crystal & symmetry & theory & remark & result \\
\hline
Mo5CrGe2 & P-4m2 & SevenNet-l3i5 (machine-learned potential) & - & isotropic shear modulus μ (Hill approximation) 63.59 GPa; modulus of elasticity (Hill average) 173.1 GPa; highest zone-center phonon frequency of the computed cell 287.5 cm-1; ΔE_mix vs. Pm-3n Cr3Ge and Pm-3n Mo3Ge 42.46 meV per atom; VRH Poisson's ratio 0.361; v_L (polycrystal) 5.556 km s⁻¹ \\
Ti4HfC2N3 & C2/m & PET-OMAD-S (machine-learned potential) & - & isotropic shear modulus μ (Hill approximation) 176.2 GPa; modulus of elasticity (Hill average) 428.0 GPa; VRH Poisson's ratio 0.214; v_L (polycrystal) 8.187 km s⁻¹; speed of sound (shear waves, polycrystal) 4.938 km s⁻¹; Θ_D (elastic) 754.0 K \\
Ga5AlN3Sb3 & Cm & MACE-MPA-0 (machine-learned potential) & - & isotropic shear modulus μ (Hill approximation) 18.23 GPa; modulus of elasticity (Hill average) 49.45 GPa; VRH Poisson's ratio 0.356; v_L (polycrystal) 3.787 km s⁻¹; speed of sound (shear waves, polycrystal) 1.789 km s⁻¹; Θ_D (elastic) 224.5 K \\
HfCaBr6 & Pmma & r2SCAN+D3(BJ) & - & isotropic shear modulus μ (Hill approximation) 12.40 GPa; modulus of elasticity (Hill average) 32.01 GPa; VRH Poisson's ratio 0.290 \\
PdCs2Se2 & Immm & hybrid DFT (HSE06) & - & isotropic shear modulus μ (Hill approximation) 11.21 GPa; modulus of elasticity (Hill average) 29.52 GPa; VRH Poisson's ratio 0.316; v_L (polycrystal) 2.788 km s⁻¹; speed of sound (shear waves, polycrystal) 1.445 km s⁻¹; Θ_D (elastic) 150.4 K \\
Zn4P2Sb3As3 & P1 & PET-OMAD-S (machine-learned potential) & - & isotropic shear modulus μ (Hill approximation) 24.17 GPa; modulus of elasticity (Hill average) 63.79 GPa; highest zone-center phonon frequency of the computed cell 345.9 cm-1; ΔE_mix vs. Cmc21 Zn2PSb3 and Cmc21 Zn2PAs3 -4.607 meV per atom; VRH Poisson's ratio 0.320; v_L (polycrystal) 4.160 km s⁻¹ \\
Y8C3N & R-3m & MACE-MPA-0 (machine-learned potential) & - & isotropic shear modulus μ (Hill approximation) 24.90 GPa; modulus of elasticity (Hill average) 65.43 GPa; elastic constant C11 159.5 GPa; elastic constant C12 58.12 GPa; elastic constant C13 22.71 GPa; elastic constant C33 65.71 GPa \\
MgPt5Pd2 & I4/mmm & EAM (force field) & - & isotropic shear modulus μ (Hill approximation) 54.26 GPa; modulus of elasticity (Hill average) 151.2 GPa; elastic constant C11 290.4 GPa; elastic constant C12 220.1 GPa; elastic constant C13 209.7 GPa; elastic constant C33 265.3 GPa \\
In4Au4TeSe7 & Pm & MACE-MPA-0+D3(BJ) (machine-learned potential) & - & isotropic shear modulus μ (Hill approximation) 8.51 GPa; modulus of elasticity (Hill average) 23.06 GPa; highest zone-center phonon frequency of the computed cell 223.7 cm-1; ΔE_mix vs. I-42m AuInTe2 and I-42m AuInSe2 1.644 meV per atom; VRH Poisson's ratio 0.355; v_L (polycrystal) 2.337 km s⁻¹ \\
AgTaZr & P4/nmm & EAM (force field) & - & isotropic shear modulus μ (Hill approximation) 42.30 GPa; modulus of elasticity (Hill average) 114.4 GPa; elastic constant C11 164.9 GPa; elastic constant C12 119.8 GPa; elastic constant C13 114.1 GPa; elastic constant C33 144.9 GPa \\
La3CoBi & I4/mcm & MACE-MPA-0 (machine-learned potential) & doubtful & isotropic shear modulus μ (Hill approximation) 17.06 GPa; modulus of elasticity (Hill average) 45.28 GPa; elastic constant C11 55.96 GPa; elastic constant C12 37.50 GPa; elastic constant C13 37.51 GPa; elastic constant C33 55.98 GPa \\
AlCuZn2Ca2 & Cmcm & PET-MAD-S 1.6 (machine-learned potential) & - & isotropic shear modulus μ (Hill approximation) 36.94 GPa; modulus of elasticity (Hill average) 90.63 GPa; highest zone-center phonon frequency of the computed cell 263.2 cm-1; ΔE_mix vs. P63/mmc Ca2Zn3Al and P63/mmc Ca2Cu3Al -5.108 meV per atom; VRH Poisson's ratio 0.227; v_L (polycrystal) 4.910 km s⁻¹ \\
BaSr2RhO5 & Immm & SevenNet-0 (machine-learned potential) & - & isotropic shear modulus μ (Hill approximation) 40.97 GPa; modulus of elasticity (Hill average) 108.1 GPa; VRH Poisson's ratio 0.319; v_L (polycrystal) 5.142 km s⁻¹; speed of sound (shear waves, polycrystal) 2.651 km s⁻¹; Θ_D (elastic) 353.1 K \\
Cd8Mg2S6Te3Se & Pm & PET-OMAD-S (machine-learned potential) & - & isotropic shear modulus μ (Hill approximation) 15.29 GPa; modulus of elasticity (Hill average) 41.63 GPa; highest zone-center phonon frequency of the computed cell 307.9 cm-1; ΔE_mix vs. R3m MgCd4S3Se2 and R3m MgCd4S3Te2 5.248 meV per atom; VRH Poisson's ratio 0.361; v_L (polycrystal) 3.811 km s⁻¹ \\
Mg2SeTe & R-3m & MACE-MPA-0 (machine-learned potential) & - & isotropic shear modulus μ (Hill approximation) 30.92 GPa; modulus of elasticity (Hill average) 77.52 GPa; elastic constant C11 91.92 GPa; elastic constant C12 31.44 GPa; elastic constant C13 31.56 GPa; elastic constant C33 99.15 GPa \\
SnFe2Ba3O9 & P-3m1 & MACE-MPA-0 (machine-learned potential) & - & isotropic shear modulus μ (Hill approximation) 63.61 GPa; modulus of elasticity (Hill average) 161.8 GPa; elastic constant C11 208.3 GPa; elastic constant C12 76.84 GPa; elastic constant C13 68.74 GPa; elastic constant C33 217.3 GPa \\